DFT results

[GW (G0W0 from PBE)] ordered GeZr0.5Ti0.5O3 in Fm-3m: calculated E_g = 1.79 eV
[GW (G0W0 from PBE)] BN in F-43m, -2.4% biaxial strain in the (001) plane: calculated E_g = 5.79 eV; vs experiment: unstrained BN (cubic, F-43m): band gap = 6.0 eV (uncertainty 0.5 eV, X-ray emission spectra)
[DFT (PBE)] Rb3CuO2 in R-3c, [0001]–[11-20] shear strain: +1.5%: calculated E_g = 1.46 eV
[DFT (PBEsol)] Ni5Cu3In4 in P3m1: calculated E_g = 0.00 eV
[optB86b-vdW] Ge3N4 in I-43d: calculated E_g = 2.03 eV
[HSE06 hybrid DFT] cubic CaZrO3 in Pm-3m: calculated E_g = 4.90 eV
[GFN1-xTB (tight binding)] ordered Ta0.5Nb0.5WSe4 in Pmm2, (010) in-plane biaxial strain of -3.6%, no out-of-plane cell relaxation: calculated E_g = 0.00 eV
[optB88-vdW] Co3Fe in Pm-3m: calculated E_g = 0.00 eV
[r2SCAN+SOC] Al: calculated E_g = 0.00 eV; vs experiment: band gap = 0 eV (a metal, no gap)
[PBE+D3] SnGe3O8 in Cmmm: calculated E_g = 1.22 eV
[DFT (PBE)] MnFe2Ni3 in P4/mmm, +1% biaxial strain in the (001) plane, other dimensions held: calculated E_g = 0.00 eV
[DFT (PBEsol)] WS2 in P6_3/mmc: calculated E_g = 0.86 eV; vs experiment: band gap = 1.4 eV (2H, bulk, indirect)